Computed values

Calculations on V_{O}–Sr_{Zr} in monoclinic zirconium dioxide (charge state +1, total spin 1/2, O site with CN = 3 (avg. O–Zr 2.09 Å), point group ≈ C1) with r²SCAN on HSE06 geometries (remark: this charge is never the stable one) yield a total spin-up minus spin-down population of the O atoms of 1.03 electrons, a total spin-up minus spin-down population of the Sr atoms of 0.01 electrons and a total spin-up minus spin-down population of the Zr atoms of -0.04 electrons.